DFT results

| Compound | Space group | System | Method | V/N [Å^3/atom] |
|---|---|---|---|---|
| PtNi4 | I4/m | +1.6% biaxial strain in the (001) plane | MEAM (force field) | 12 |